Crystal; Symmetry; Functional; Remark; E_f [eV atom⁻¹]
V4GaGe; P4/mmm; DFT (LDA); -; -0.31
Ru2CuAl4; R-3m; DFT (PBEsol); -; -0.46
Ca3Ag2Sn2As4; P-3m1; hybrid DFT (HSE06); doubtful: it includes the strain energy of another functional's geometry; -0.66
SrCdGe2As4; P1; DFT (LDA); doubtful: it includes the strain energy of another functional's geometry; -0.26
Ta4Pt3; P6/mmm; MACE-MPA-0 (machine-learned potential); -; -0.47
NbW2Ge2Si4; Fmm2; r2SCAN+D3(BJ); doubtful: it includes the strain energy of another functional's geometry; -0.27
TiAsTe4; P2/m; BEEF-vdW; -; -0.27
Sn2Ge3STe4; C2/m; DFT (PBEsol); -; -0.17
Rb2AuBr7; I4/mmm; vdW-DF-C09; doubtful: it includes the strain energy of another functional's geometry; -1.12
ZrAgGe; I4/mmm; DFT (r2SCAN); -; -0.53
K2NaLaF6; P4/mbm; PET-MAD-S 1.6 (machine-learned potential); -; -3.49
Pd2AuMg; P42/mmc; PET-OMat-S (machine-learned potential); -; -0.49